A Cd atom occupying an Al site in a-Al$_{0.25}$Hf$_{0.125}$O$_{0.625}$ was studied in hybrid DFT (HSE06) (remark: this method failed its lab check; a learned potential made the glass; the carrier often lies away from the defect), where its standard deviation of the (0/-1) charge transition level above the VBM across sites equals 0.21 eV.
Within hybrid DFT (HSE06), a F atom occupying an O site in a-Ti$_{0.3333}$O$_{0.6667}$ (remark: this method failed its lab check; a learned potential made the glass; the carrier often lies away from the defect) is found to have a standard deviation of the (0/-1) charge transition level above the VBM across sites of 0.16 eV and a standard deviation of the (+1/-1) charge transition level above the VBM across sites of 0.10 eV.
Within hybrid DFT (HSE06), electrons trapped by the film itself in a-Ga$_{0.4}$O$_{0.6}$ (remark: this method failed its lab check; a learned potential made the glass; often metastable) is found to have a standard deviation of the (0/-2) charge transition level above the VBM across sites of 0.29 eV.
Within hybrid DFT (HSE06), P on Si's site in amorphous SiO2 (remark: this method failed its lab check; a learned potential made the glass; HSE06 spreads holes too much in silica) is found to have a standard deviation of the (+1/0) charge transition level above the VBM across sites of 0.28 eV, a standard deviation of the (0/-1) charge transition level above the VBM across sites of 0.50 eV and a standard deviation of the (+1/-1) charge transition level above the VBM across sites of 0.31 eV.